| formula | space group | case | method | remark | result |
|---|---|---|---|---|---|
| HfZr3S8 | R-3m, rhombohedral | - | r²SCAN+rVV10 | - | monolayer EA 5.27 eV; layer thickness d (between outermost atomic centres) 2.88 Å; single-layer strain on separation from the parent crystal 0.0 %; bulk layer spacing d 6.00 Å; minimum interlayer atom–atom distance 3.76 Å |
| C4H20MnN4Te2 | C2/c | neutral Te vacancy, Te-rich | r²SCAN+rVV10 | - | E_f 0.9 eV |
| Bi3TaO7 | P-1, triclinic | Ta-on-Bi antisite (Ta_{Bi}), 2i site at (0.49, 0.01, 0.76) | r²SCAN with HSE06 band edges | - | N_unpaired (q = +2) 0.00; N_unpaired (q = +1) 1 |
| Be2Si2AsP3 | C2, monoclinic | Nb at the Si position (Nb_{Si}) | HSE06 | - | (+/0) charge transition level above the VBM 0.47 eV; (+/0) charge transition level below the CBM 1.21 eV; (0/-) charge transition level above the VBM 1.39 eV; (0/-) charge transition level below the CBM 0.29 eV |
| CaMn0.75Mo0.25O3 | Pnma, orthorhombic | random-alloy phase | r²SCAN+U | - | formation energy from the elements -2.6 eV/atom |
| As2Se3 | P-1 | P on Se's site, site 2i at 0.23 0.38 0.24, in the growth that favours it most | r²SCAN+rVV10 with HSE06 band edges | - | defect formation enthalpy with the Fermi energy at midgap 1.09 eV |
| α-quartz SiO2 | - | O vacancy neighboring a H interstitial defect (V_{O}–H_{i}) | HSE06 | v_O–H_i(+3) is lower with its parts further apart; v_O–H_i(+3) may not be converged | metastable (3+/2+) charge transition level above the VBM 3.17 eV; metastable (3+/2+) charge transition level below the CBM 4.61 eV |
| BeGeSb2 (001) | I-42d, tetragonal | terminated by a half-occupied layer of Sb, with BeGe beneath, from the bulk band edges | HSE06 | - | valence band maximum below the vacuum level 4.7 eV |